gaseous RuI2(CO)3 (name: tricarbonyldiiodoruthenium) was studied in ωB97X-D3(BJ), where its max. bond angle C-Ru-I equals 99 ° and its ∠I–Ru–I equals 163 °. Within ωB97X-D3(BJ), gaseous RuI(CO)3⁺ (singlet, cation of: tricarbonyliodoruthenium) is found to have a max. bond angle C-Ru-I of 162 °.